formula	symmetry	system	theory	electron band mass [m_0]
Li2ZnBr2I2	P1	-1% uniaxial strain along [010]	r²SCAN	0.42